Q: What does r²SCAN give for Ag2TeS (Cmc21)?
A: The volume is 25 Å3/atom.

Q: What does r2SCAN+D4 give for Mg2CaI6 (C2/m)?
A: The volume is 37 Å3/atom.

Q: What does r2SCAN+rVV10 give for SnNiNb (No. 216) (at 1.5 GPa)?
A: The volume is 17 Å3/atom.

Q: What does optB86b-vdW give for Zn3Ag (No. 139)?
A: The volume is 15 Å3/atom.

Q: What does r²SCAN give for Sc4Sb2AsTe (No. 65)?
A: The volume is 24 Å3/atom.

Task: estimate the GFN1-xTB (tight binding) result for WNbSSe3 (No. 156) (remark: doubtful: it relaxed to a cell whose proportions differ from the given one's by over 8%).
Answer: volume 18 Å3/atom

Q: What does r²SCAN give for WV (No. 221)?
A: The volume is 14 Å3/atom.

Task: estimate the GGA-PBEsol result for HfZrInN (P-3m1).
Answer: volume 17 Å3/atom

Q: What does r2SCAN+D3(BJ)-ATM give for YGaAl2N4 (Pmm2) (+3.6% uniaxial strain along [010])?
A: The volume is 12 Å3/atom.

Q: What does DFT-LDA give for MnNiCaGe2 (No. 119) (remark: doubtful: the cells may be in different spin or electronic states, so their differences needn't come from the stated change)?
A: The volume is 16 Å3/atom.

Task: estimate the r²SCAN result for ordered YAs0.75Sb0.25 (No. 65).
Answer: volume 26 Å3/atom

Q: What does GGA-PBEsol give for ordered ZnS0.25Se0.75 (No. 8)?
A: The volume is 22 Å3/atom.